Calculated properties

At the PET-MAD-S 1.6 (machine-learned potential) level, tetragonal N2OZr2 (space group I4/mmm, no. 139) shows a bulk modulus K of 143 GPa.
According to DFT (PBEsol), tetragonal Se4Ta (space group P4/mcc, no. 124) has a bulk modulus K of 57 GPa.
According to MACE-MPA-0 (machine-learned potential), tetragonal FeIrLaSi2 (space group I-4m2, no. 119) has a bulk modulus K of 133 GPa.
At the DFT (PBEsol) level, orthorhombic CaLaSi2 (space group Pmc21, no. 26) shows a bulk modulus K of 67 GPa.